First-principles data

Crystal  Symmetry  Method  Mean electron mass [electron masses]
Rb2Pu2ZrTe6  C2/m  r2SCAN+rVV10  47.00
C$_{11}$H$_{16}$O$_8$  P2$_1$, monoclinic  r2SCAN+rVV10  11.00
NaCeS$_2$  R$\bar{3}$m, rhombohedral  r²SCAN  6.10
BaCo$_3$V$_2$O$_8$(OH)$_2$  R$\bar{3}$m, rhombohedral  r2SCAN+U  13.00
TlIn$_2$NpBr$_6$  R3, rhombohedral  r2SCAN+rVV10  31.00
Zn$_2$MnO$_3$  Cc, monoclinic  r2SCAN+U  0.24
HgZn3(CO3)4  R32  r²SCAN  0.80
CsBiCdCl6  P312  r2SCAN+rVV10  1.60
In$_2$NpCl$_6$  P4$_2$/mnm, tetragonal  r2SCAN+rVV10  23.00
VBO$_4$  P$\bar{1}$, triclinic  r²SCAN  12.00
C$_{10}$H$_{12}$O$_4$  P$\bar{1}$, triclinic  r2SCAN+rVV10  1.70
KPaWO$_6$  Imma, orthorhombic  r²SCAN  1.00
Fr$_2$MoOF$_5$  I4mm, tetragonal  r2SCAN+U  11.00
Fe$_{10}$OF$_{19}$  Amm2, orthorhombic  r2SCAN+U  31.00
Ag3As11  Cm  r2SCAN+rVV10  0.22
ZnS2O6Cl2  P-3  r2SCAN+rVV10  1.40
K$_3$PmTb$_2$Te$_6$  C2/m, monoclinic  r2SCAN+rVV10  0.48
C$_{16}$H$_{40}$As$_2$N$_2$Se$_6$  P$\bar{1}$, triclinic  r2SCAN+rVV10  3.30
CeYO$_2$S  P3m1, trigonal  r²SCAN  2.70
Li3CuNp2Se6  C2/m  r²SCAN  17.00
W(PO4)2  P-3m1  r2SCAN+rVV10  0.79
Pb$_3$GeBr$_8$  R$\bar{3}$m, rhombohedral  r2SCAN+rVV10  0.55
C14H14N4O6  P-1  r2SCAN+rVV10  4.20
ThB$_4$O$_8$  C2/c, monoclinic  r²SCAN  7.20